Simulation summary

lead telluride, two-dimensional crystal; DFT (PBE); IP 4.57 eV
molybdenum ditelluride, two-dimensional crystal, +6% biaxial strain in its plane; PW91; IP 5.09 eV
HfZrN₂I₂, two-dimensional crystal; DFT (r2SCAN) (remark: doubtful); IP 5.15 eV
nickel chloride, two-dimensional crystal; hybrid DFT (HSE06); IP 7.97 eV
Sb₄S₃SeTe₂, two-dimensional crystal, +1% uniaxial strain along a shortest lattice vector; DFT (LDA) (remark: doubtful); IP 5.30 eV
VS2, sheet, +2% biaxial strain in its plane; hybrid DFT (HSE06); IP 6.79 eV
PtZrTiS₆, two-dimensional crystal, on the lattice of HfZrTiS6; DFT (PBE); IP 6.37 eV
magnesium iodide, two-dimensional crystal, +0.8% uniaxial strain in its plane, at right angles to a shortest lattice vector; vdW-DF-cx; IP 6.25 eV
stannous sulfate, two-dimensional crystal, +0.5% biaxial strain in its plane; DFT (PBE); IP 7.94 eV
SnBi₂Te₄, two-dimensional crystal; DFT (PBEsol); IP 5.11 eV
ZrSnS₄, two-dimensional crystal; HSE06@PBE; IP 7.20 eV
PbS, sheet; revPBE; IP 4.21 eV